DFT results

compound  space group  functional  result
monoclinic Tb3Be2Ge4  C2/m  r2SCAN  ρ 7.77 g/cm3; formation energy with respect to competing phases -17 meV atom⁻¹; density of states at the Fermi level 0.25 per eV per atom
brannerite-type MgV2O6  C2/m  r2SCAN  Wulff shape elongation 1.01; flatness of the crystal's equilibrium form 1.355; relative area of the most exposed facet family in the Wulff construction 30 %; Wulff-averaged surface energy 0.66 J/m²; formation energy E_f of 5 nm NPs -2.600 eV per atom; sphericity of the equilibrium crystal shape 0.88
tetragonal ordered Mn3Ge0.5Si0.5 (113) surface  P4/mmm  r2SCAN  surface energy 1.8 J/m²
orthorhombic Ho8Cr7MoO32  I222  r2SCAN  modulus of rigidity 52 GPa; Young modulus 139 GPa